Cs₂PtCl₃F₃ in Fmm2 by r2SCAN+SOC (remark: doubtful) → effective mass of electrons 1.19 mₑ